DFT results

When Zr₃NiO (021) (Cmcm) (terminated by a half-occupied layer of Zr, with O beneath and, on the other side, terminated by a half-occupied layer of Zr, with Ni beneath) is calculated with DFT-r2SCAN, the average surface energy of the two slab faces is 2.06 J m-2 and the isotropic part of the mean tensile surface stress is 1.9 N/m.

When YbZnIn (0001) (P6₃/mmc) (Yb-terminated, with ZnIn beneath and, on the other side, ZnIn-terminated, with Yb beneath) is calculated with DFT-r2SCAN, the average surface energy of the two slab faces is 0.90 J m-2 and the isotropic part of the mean tensile surface stress is 0.3 N/m.

We ran DFT-r2SCAN on IrGe₄ (10-11) (P3₁21) (Ge-terminated, with 2 Ge beneath and, on the other side, terminated by 4 Ge, with Ge beneath) and found that its average surface energy of the two slab faces is 0.94 J m-2 and its isotropic part of the mean tensile surface stress is 1.3 N/m.

When the (110) surface of Sr3Ta4O12 (Im-3) (ending in half a plane of O over Sr2Ta2O2, 4 O and SrTa2O2 and, on the other side, ending in half a plane of O over SrTa2O2, 4 O and Sr2Ta2O2) is calculated with DFT-r2SCAN, the average surface energy of the two slab faces is 1.60 J m-2 and the isotropic part of the mean tensile surface stress is 1.1 N/m.

When Y₃GaS (001) (Cmcm) (YGa-terminated, with Y beneath and, on the other side, Y-terminated, with S beneath) is calculated with r²SCAN+rVV10, the average surface energy of the two slab faces is 1.26 J m-2 and the isotropic part of the mean tensile surface stress is 0.7 N/m.

When the (110) surface of SrAgZn (Imm2) (ending in half a plane of Sr over Ag) is calculated with DFT-r2SCAN, the average surface energy of the two slab faces is 0.77 J m-2 and the isotropic part of the mean tensile surface stress is 0.4 N/m.

When Zr₅FeSb₃ (10-11) (P6₃/mcm) (Sb-terminated, with Zr beneath and, on the other side, ZrFe-terminated, with Zr beneath) is calculated with DFT-r2SCAN, the average surface energy of the two slab faces is 1.51 J m-2 and the isotropic part of the mean tensile surface stress is 1.7 N/m.

When the (001) surface of Ba10Bi4O3 (I4/mmm) (ending in BaBi over Ba2O and, on the other side, ending in Ba2O over Bi) is calculated with r²SCAN+rVV10, the average surface energy of the two slab faces is 0.46 J m-2 and the isotropic part of the mean tensile surface stress is 0.8 N/m.

When Y₅SbTe₅ (001) (C2/m) (Te-terminated, with YTe beneath and, on the other side, YTe-terminated, with YTe and YSb beneath) is calculated with r²SCAN+rVV10, the average surface energy of the two slab faces is 0.78 J m-2 and the isotropic part of the mean tensile surface stress is 0.5 N/m.

When the (100) surface of Co2ZrAl (Fm-3m) (ending in 2 Co over ZrAl and, on the other side, ending in ZrAl over 2 Co) is calculated with DFT-r2SCAN, the average surface energy of the two slab faces is 2.54 J m-2 and the isotropic part of the mean tensile surface stress is 2.8 N/m.

When AuCu3-type YPd₃ (110) (terminated by 2 Pd, with YPd beneath and, on the other side, YPd-terminated, with 2 Pd beneath) is calculated with DFT-r2SCAN, the average surface energy of the two slab faces is 1.68 J m-2 and the isotropic part of the mean tensile surface stress is 0.9 N/m.

When Ta₃AlC₂ MAX phase (10-11) (C-terminated, with Ta and AlC beneath and, on the other side, C-terminated, with AlC beneath) is calculated with DFT-r2SCAN, the average surface energy of the two slab faces is 2.92 J m-2 and the isotropic part of the mean tensile surface stress is 1.5 N/m.

We ran DFT-r2SCAN on the (110) surface of Ba4Nb14O23 (Cmmm) (ending in O over O, Ba and NbO and, on the other side, ending in O over NbO and NbO) and found that its average surface energy of the two slab faces is 1.18 J m-2 and its isotropic part of the mean tensile surface stress is 0.8 N/m.

When the (001) surface of YPd5Al2 (I4/mmm) (ending in 2 Pd over Al and, on the other side, ending in YPd over 2 Pd) is calculated with DFT-r2SCAN, the average surface energy of the two slab faces is 1.62 J m-2 and the isotropic part of the mean tensile surface stress is 1.4 N/m.

We ran r²SCAN+rVV10 on Ge₄SeS₃ (001) (Pm) (S-terminated, with Ge, Ge and Se beneath and, on the other side, S-terminated, with Ge, Ge, S and Se beneath) and found that its average surface energy of the two slab faces is 0.16 J m-2 and its isotropic part of the mean tensile surface stress is 0.2 N/m.

When HfNiIrAl (100) (F-43m) (terminated by a half-occupied layer of NiIr, with HfAl beneath) is calculated with DFT-r2SCAN, the average surface energy of the two slab faces is 2.58 J m-2 and the isotropic part of the mean tensile surface stress is 2.4 N/m.

When La₂NiCuGe₄ (100) (Amm2) (LaNiGe₂-terminated, with LaCuGe₂ beneath and, on the other side, LaCuGe₂-terminated, with LaNiGe₂ beneath) is calculated with DFT-r2SCAN, the average surface energy of the two slab faces is 1.06 J m-2 and the isotropic part of the mean tensile surface stress is 1.9 N/m.

When WNi₆Ga (101) (P4/mmm) (terminated by 2 Ni, with WNi beneath and, on the other side, NiGa-terminated, with 2 Ni beneath) is calculated with DFT-r2SCAN, the average surface energy of the two slab faces is 2.63 J m-2 and the isotropic part of the mean tensile surface stress is 2.6 N/m.

When TiW (011) (Pmmn) (TiW-terminated, with 2 W beneath and, on the other side, terminated by 2 Ti, with TiW beneath) is calculated with DFT-r2SCAN, the average surface energy of the two slab faces is 2.70 J m-2 and the isotropic part of the mean tensile surface stress is 2.6 N/m.

We ran DFT-r2SCAN on Cr₄Al₁₁ (100) (P-1) (Al-terminated, with Al and 2 Al beneath and, on the other side, Al-terminated, with 2 Al beneath) and found that its average surface energy of the two slab faces is 1.44 J m-2 and its isotropic part of the mean tensile surface stress is 0.6 N/m.

When Sc₆Sn₂C (100) (Fm-3m) (Sc₄C-terminated, with Sc₂Sn₂ beneath and, on the other side, Sc₂Sn₂-terminated, with Sc₄C beneath) is calculated with DFT-r2SCAN, the average surface energy of the two slab faces is 1.21 J m-2 and the isotropic part of the mean tensile surface stress is 1.8 N/m.

We ran r²SCAN+rVV10 on Ba₃Sb₂O (110) (Pbam) (Ba-terminated, with Ba and Sb beneath) and found that its average surface energy of the two slab faces is 0.67 J m-2, its E − E_VBM of occupied surface states is 0.35 eV and its isotropic part of the mean tensile surface stress is 0.2 N/m.

When the (100) surface of TiRuRhGa (F-43m) (ending in RuRh over TiGa and, on the other side, ending in TiGa over RuRh) is calculated with DFT-r2SCAN, the average surface energy of the two slab faces is 2.89 J m-2 and the isotropic part of the mean tensile surface stress is 3.2 N/m.

When the (110) surface of Y2Si9B36C (Cm) (ending in B over SiB2 and, on the other side, ending in Y over SiB) is calculated with DFT-r2SCAN, the average surface energy of the two slab faces is 2.54 J m-2 and the isotropic part of the mean tensile surface stress is 1.4 N/m.

We ran r²SCAN+rVV10 on Si₂SeS₃ (40-1) (Cm) (S-terminated, with S beneath and, on the other side, S-terminated, with Se beneath) and found that its average surface energy of the two slab faces is 0.13 J m-2 and its isotropic part of the mean tensile surface stress is 0.0 N/m.

We ran DFT-r2SCAN on the (10-11) surface of Ta4Nb3 (R-3m) (ending in Nb over Nb and Ta and, on the other side, ending in Nb over Ta) and found that its average surface energy of the two slab faces is 2.68 J m-2 and its isotropic part of the mean tensile surface stress is 1.5 N/m.

When Sc₄RuPt₃ (001) (P4/mmm) (Sc-terminated, with Ru beneath and, on the other side, Pt-terminated, with Sc, Pt, Sc and Pt beneath) is calculated with DFT-r2SCAN, the average surface energy of the two slab faces is 1.80 J m-2 and the isotropic part of the mean tensile surface stress is 1.7 N/m.

We ran DFT-r2SCAN on V₄AlC₂P (0001) (P-6m2) (V-terminated, with C beneath and, on the other side, Al-terminated, with V beneath) and found that its average surface energy of the two slab faces is 2.40 J m-2 and its isotropic part of the mean tensile surface stress is 0.9 N/m.

When Mn₃B₄ (011) (Immm) (Mn-terminated, with Mn and B beneath and, on the other side, Mn-terminated, with B beneath) is calculated with DFT-r2SCAN, the average surface energy of the two slab faces is 2.84 J m-2 and the isotropic part of the mean tensile surface stress is 0.2 N/m.

When Ba₂SmReO₆ (100) (Fm-3m) (O-terminated, with 2 Ba beneath and, on the other side, SmReO₄-terminated, with O beneath) is calculated with DFT-r2SCAN, the average surface energy of the two slab faces is 1.06 J m-2 and the isotropic part of the mean tensile surface stress is 1.2 N/m.

When Y₄Ge₃ (211) (I-43d) (Y-terminated, with Y and Ge beneath and, on the other side, Y-terminated, with Ge beneath) is calculated with DFT-r2SCAN, the average surface energy of the two slab faces is 1.31 J m-2 and the isotropic part of the mean tensile surface stress is 0.7 N/m.

We ran DFT-r2SCAN on antiperovskite Y₃SnC (111) (C-terminated, with Y₃Sn beneath and, on the other side, Y₃Sn-terminated, with C beneath) and found that its average surface energy of the two slab faces is 1.61 J m-2 and its isotropic part of the mean tensile surface stress is 0.5 N/m.